First-principles data

TiMo5Si2 (space group P-4m2, tetragonal) by r²SCAN -> mean Bader basin volume (Ti) 9.4 Å³, mean Bader basin volume (Mo) 15.3 Å³, mean Bader basin volume (Si) 15.4 Å³
MgMn4O8 (space group R-3m, rhombohedral) by r2SCAN+U -> mean Bader basin volume (Mg) 4.7 Å³, mean Bader basin volume (Mn) 7.5 Å³, mean Bader basin volume (O) 13.9 Å³
Cs2Mn(AsO4)(CO3) (space group P21/m) by r2SCAN+U -> mean Bader basin volume (Cs) 34.4 Å³, mean Bader basin volume (Mn) 9.8 Å³, mean Bader basin volume (C) 3.4 Å³, mean Bader basin volume (As) 8.4 Å³, mean Bader basin volume (O) 17.1 Å³
FeRuIr (space group Imm2) by r²SCAN -> mean Bader basin volume (Fe) 9.8 Å³, mean Bader basin volume (Ru) 13.9 Å³, mean Bader basin volume (Ir) 16.2 Å³
BaAgMnSe3 (space group P21/m, monoclinic) by r²SCAN -> mean Bader basin volume (Ag) 18.9 Å³, mean Bader basin volume (Ba) 26.9 Å³, mean Bader basin volume (Mn) 12.2 Å³, mean Bader basin volume (Se) 30.5 Å³
Ba5Mg18Si13 (space group P-62m, hexagonal) by r²SCAN -> mean Bader basin volume (Ba) 27.2 Å³, mean Bader basin volume (Mg) 7.3 Å³, mean Bader basin volume (Si) 42.4 Å³
YIrSi (space group P21/c, monoclinic) by r²SCAN -> mean Bader basin volume (Y) 14.6 Å³, mean Bader basin volume (Ir) 26.3 Å³, mean Bader basin volume (Si) 15.0 Å³
Sc2FeCu (space group Fm-3m, cubic) by r²SCAN -> mean Bader basin volume (Sc) 11.3 Å³, mean Bader basin volume (Fe) 21.9 Å³, mean Bader basin volume (Cu) 21.2 Å³
NiScTeO6 (space group P42nm, tetragonal) by r2SCAN+U -> mean Bader basin volume (Ni) 7.8 Å³, mean Bader basin volume (Sc) 8.2 Å³, mean Bader basin volume (Te) 8.6 Å³, mean Bader basin volume (O) 12.5 Å³
Sr4AsP2 (space group I-42d, tetragonal) by r2SCAN+rVV10 -> mean Bader basin volume (Sr) 20.0 Å³, mean Bader basin volume (As) 41.2 Å³, mean Bader basin volume (P) 39.4 Å³
NaPmSe2 (space group R-3m) by r2SCAN+rVV10 -> mean Bader basin volume (Na) 9.6 Å³, mean Bader basin volume (Pm) 19.1 Å³, mean Bader basin volume (Se) 38.6 Å³
Y2MnIr4Ga3 (space group P-4m2, tetragonal) by r²SCAN -> mean Bader basin volume (Y) 15.2 Å³, mean Bader basin volume (Mn) 12.5 Å³, mean Bader basin volume (Ir) 24.2 Å³, mean Bader basin volume (Ga) 13.2 Å³
BaAu6Sn2 (space group P4/mmm, tetragonal) by r²SCAN -> mean Bader basin volume (Ba) 27.3 Å³, mean Bader basin volume (Au) 21.7 Å³, mean Bader basin volume (Sn) 23.6 Å³
Sc3AuZn8 (space group R3m, rhombohedral) by r²SCAN -> mean Bader basin volume (Sc) 12.0 Å³, mean Bader basin volume (Au) 24.3 Å³, mean Bader basin volume (Zn) 16.5 Å³
CsNaZnBr4 (space group P21/m, monoclinic) by r2SCAN+rVV10 -> mean Bader basin volume (Cs) 39.0 Å³, mean Bader basin volume (Na) 10.4 Å³, mean Bader basin volume (Zn) 13.2 Å³, mean Bader basin volume (Br) 40.8 Å³
Ba3Fe3O8 (space group Amm2, orthorhombic) by r2SCAN+U -> mean Bader basin volume (Ba) 22.6 Å³, mean Bader basin volume (Fe) 8.7 Å³, mean Bader basin volume (O) 13.3 Å³
YZr2 (space group Cmcm, orthorhombic) by r²SCAN -> mean Bader basin volume (Y) 19.8 Å³, mean Bader basin volume (Zr) 29.4 Å³
Pd8ZnAl2 (space group C2/m, monoclinic) by r²SCAN -> mean Bader basin volume (Pd) 17.1 Å³, mean Bader basin volume (Zn) 11.7 Å³, mean Bader basin volume (Al) 5.9 Å³
Co3Al3Si (space group R-3m, rhombohedral) by r²SCAN -> mean Bader basin volume (Co) 18.2 Å³, mean Bader basin volume (Al) 5.8 Å³, mean Bader basin volume (Si) 14.9 Å³
Hf2Pt3 (space group I4/mmm) by r²SCAN -> mean Bader basin volume (Hf) 12.3 Å³, mean Bader basin volume (Pt) 21.2 Å³
Rh2ZnSn4 (space group R-3m, rhombohedral) by r²SCAN -> mean Bader basin volume (Rh) 20.5 Å³, mean Bader basin volume (Zn) 16.1 Å³, mean Bader basin volume (Sn) 22.2 Å³
C12H16BrNO3 (space group P-1) by r2SCAN+rVV10 -> mean Bader basin volume (C) 8.1 Å³, mean Bader basin volume (H) 6.4 Å³, mean Bader basin volume (O) 16.5 Å³, mean Bader basin volume (N) 11.5 Å³, mean Bader basin volume (Br) 34.0 Å³
La2Pd3AuSn2 (space group P3m1) by r²SCAN -> mean Bader basin volume (La) 21.4 Å³, mean Bader basin volume (Pd) 21.4 Å³, mean Bader basin volume (Au) 25.6 Å³, mean Bader basin volume (Sn) 24.1 Å³
Cs5TaS4Br2 (space group Amm2, orthorhombic) by r2SCAN+rVV10 -> mean Bader basin volume (Cs) 39.5 Å³, mean Bader basin volume (Ta) 15.0 Å³, mean Bader basin volume (S) 39.6 Å³, mean Bader basin volume (Br) 44.6 Å³
CsGeClF2 (space group P21/m, monoclinic) by r2SCAN+rVV10 -> mean Bader basin volume (Cs) 36.7 Å³, mean Bader basin volume (Ge) 19.5 Å³, mean Bader basin volume (Cl) 31.3 Å³, mean Bader basin volume (F) 17.4 Å³
Fe3B4 (space group Immm, orthorhombic) by r²SCAN -> mean Bader basin volume (Fe) 8.6 Å³, mean Bader basin volume (B) 7.1 Å³
Pd2RhSe2 (space group Ibam) by r²SCAN -> mean Bader basin volume (Pd) 16.8 Å³, mean Bader basin volume (Rh) 14.9 Å³, mean Bader basin volume (Se) 18.4 Å³
Ti2FePdPt2Al2 (space group P-4m2, tetragonal) by r²SCAN -> mean Bader basin volume (Ti) 9.3 Å³, mean Bader basin volume (Fe) 15.0 Å³, mean Bader basin volume (Pd) 19.0 Å³, mean Bader basin volume (Pt) 25.0 Å³, mean Bader basin volume (Al) 6.7 Å³
Rb2CaNiCl6 (space group R-3m, rhombohedral) by r2SCAN+U+rVV10 -> mean Bader basin volume (Rb) 29.0 Å³, mean Bader basin volume (Ca) 12.3 Å³, mean Bader basin volume (Ni) 10.1 Å³, mean Bader basin volume (Cl) 31.2 Å³
K2BeO2 (space group P21/c, monoclinic) by r²SCAN -> mean Bader basin volume (K) 19.2 Å³, mean Bader basin volume (Be) 1.6 Å³, mean Bader basin volume (O) 19.7 Å³
Pd6BiSb (space group P4/mmm, tetragonal) by r²SCAN -> mean Bader basin volume (Pd) 16.3 Å³, mean Bader basin volume (Bi) 18.9 Å³, mean Bader basin volume (Sb) 17.6 Å³
Mn(H2SO4)2(HSO4)2 (space group P21/c, monoclinic) by r2SCAN+U+rVV10 -> mean Bader basin volume (Mn) 9.9 Å³, mean Bader basin volume (H) 1.3 Å³, mean Bader basin volume (S) 3.5 Å³, mean Bader basin volume (O) 16.2 Å³